{"compound": "orthorhombic BaPbHf2O6", "space_group": "Amm2", "method": "DFT (r2SCAN)", "volume per atom [Å³ per atom]": 14.3}
{"compound": "Mg3CuCl8", "system": "sheet, +0.8% biaxial strain in its plane", "method": "DFT (PBEsol)", "electronic DOS in a window of about ±0.2 eV centered on the Fermi energy [states/eV per atom]": 0.363, "spin polarization near the Fermi level [%]": -98.29, "largest local spin magnetic moment μ_spin [μ_B]": 0.501}
{"compound": "trigonal Mg3CdZn2Se6", "space_group": "P3m1", "method": "r²SCAN+D4", "conduction-band effective mass [m₀]": 0.16}
{"compound": "monoclinic Ga5AlP6", "space_group": "Cm", "system": "+4.5% biaxial strain in the (001) plane", "method": "DFT (PBEsol)", "volume per atom [Å³ per atom]": 21.3}
{"compound": "trigonal ordered In1.5Al1.5NAs2", "space_group": "P3m1", "system": "at 0.5 GPa", "method": "DFT (PBEsol)", "calculated bandgap energy [eV]": 0.00}
{"compound": "Sc3InN4", "space_group": "C2/m", "system": "+2% biaxial strain in the (001) plane", "method": "SevenNet-0 (machine-learned potential)", "strain-induced change in total energy [meV atom⁻¹]": 9.188, "⟨σ_∥⟩ (tension positive) [GPa]": 6.092}
{"compound": "cubic Ba2YVO6", "space_group": "Fm-3m", "method": "PBE+U", "E_f [eV per atom]": -3.21}
{"compound": "rhombohedral SnGa7", "space_group": "R3", "method": "DFT (PBE)", "electronic DOS in a window of about ±0.2 eV centered on the Fermi energy [states/eV per atom]": 0.439}